Simulation summary

PBEsol predicts that Mg6HgSe3Te4 (R3m) has a calculated VBM–CBM gap of 0.78 eV. PBEsol predicts that HfV2N (P4/nmm) has a calculated VBM–CBM gap of 0.00 eV.